Computed values

Within TM, FeB-type TiSi (space group Pnma) is found to have a density of states within about 0.4 eV of the Fermi energy of 0.397 states/eV per atom. Within PET-OMat-S+D3(BJ) (machine-learned potential), tetragonal Mg4MnSTe4(100) surface (space group I-4) (9.8 Å film) is found to have a surface energy per unit area of 0.72 J m-2. Within DFT-HSE06, a (111) film of YbIn3 (about 8 Å thick, with Ga for the outermost In) is found to have a theoretical bandgap of 0.00 eV. The (110) surface of Pd3Te2 (space group Cmcm) (3.7 Å film) was studied in DFT-PBEsol (remark: doubtful), where its density of states within about 0.2 eV of the Fermi energy equals 0.585 states/eV per atom. Y3MnAl3SiGe (space group P-6) was studied in MACE-MPA-0 (machine-learned potential), where its ΔHf equals -0.63 eV/atom. A neutral niobium vacancy (site 1 of 2) in hexagonal Nb4AlC2As (space group P-6m2) (32-atom cell, from the pure elements) was studied in SG4, where its energy of formation equals 3.71 eV. Within DFT-PBEsol, the (001) surface of BaHfSe3 (space group Cmcm) (13.0 Å film) is found to have an E_vac − E_VBM of 4.61 eV. tetragonal SrLa4(110) surface (space group I4/mmm) (7.8 Å film) was studied in r²SCAN+D3(BJ)+SOC (remark: doubtful: it includes the strain energy of another functional's geometry), where its surface energy per unit area equals 0.73 J m-2. orthorhombic Ti2RuCoSi2 (space group Pmn21) was studied in BEEF-vdW (remark: doubtful: it includes the strain energy of another functional's geometry), where its ΔHf equals -0.76 eV/atom. Al15SiP12As4 (space group Imm2) was studied in DFT-HSE06, where its theoretical widest gap in the density of states around EF equals 1.929 eV and its theoretical energy gap between occupied and unoccupied states equals 0.000 eV. Within vdW-DF3-opt2, silicon-site arsenic (site 4 of 4) in trigonal SnGe5Si2 (space group P3m1) (1 in 12) (remark: doubtful: it includes the strain energy of another functional's geometry) is found to have a ΔE_sub of 0.42 eV. Within DFT-PBEsol, monoclinic BaCuSn(010) surface (space group C2/m) (8.7 Å film) is found to have a work function of 3.28 eV. Gallium-site mercury in orthorhombic Sr5Au2Ga (space group Fmmm) (1 in 4) was studied in rev-vdW-DF2 (remark: doubtful: it includes the strain energy of another functional's geometry), where its ΔE_sub equals -0.39 eV. Within DFT-PBEsol, tetragonal BaAgSn6 (space group P4/mmm) is found to have a density of states within about 0.4 eV of the Fermi energy of 0.427 states/eV per atom. trigonal TaWN(10-10) surface (space group P31m) (9.0 Å film) was studied in DFT-HSE06, where its work function equals 4.29 eV. Within DFT-HSE06, hexagonal MgLaCu2(10-10) surface (space group P63/mmc) (7.9 Å film) (remark: doubtful) is found to have a density of states within about 0.2 eV of the Fermi energy of 0.584 states/eV per atom. orthorhombic Ir5Rh(110) surface (space group Amm2) (4.6 Å film) was studied in DFT-HSE06 (remark: doubtful), where its density of states within about 0.2 eV of the Fermi energy equals 0.979 states/eV per atom. cubic MnRhCoGa (space group F-43m) was studied in MACE-MPA-0 (machine-learned potential), where its longitudinal sound velocity vl (polycrystalline) equals 5.640 km/s, its transverse sound velocity vt of the polycrystalline aggregate equals 2.956 km/s and its Debye temperature from elastic constants equals 417.9 K. tetragonal CaYPd5Si2 (space group P4/mmm) was studied in DFT-PBEsol, where its density of states within about 0.4 eV of the Fermi energy equals 0.460 states/eV per atom. Zn substituting for Al (4-fold site) in La2Pt4Al3Sn (space group P-4m2) (6.67% Zn) was studied in DFT (LDA), where its density of states within about 0.4 eV of the Fermi energy equals 0.604 states/eV per atom. Nickel-site silver in hexagonal TaNi (space group P63/mmc) (1 in 18) was studied in DFT-r2SCAN, where its density of states within about 0.4 eV of the Fermi energy equals 1.021 states/eV per atom. Within DFT-PBEsol, the (110) surface of InBi (space group I4/m) (8.5 Å film) (remark: doubtful) is found to have a density of states within about 0.2 eV of the Fermi energy of 0.617 states/eV per atom. A neutral rhodium-on-copper antisite defect (next to 12 Cu) in cubic RhCu7 (space group Fm-3m) (32-atom cell, Rh-rich) was studied in DFT (LDA) (remark: doubtful: it includes the strain energy of another functional's geometry), where its energy of formation equals 0.50 eV. Within r²SCAN+rVV10, rhombohedral Ga2Al2BAs5(11-20) surface (space group R3m) (5.8 Å film) is found to have a surface energy per unit area of 0.81 J m-2.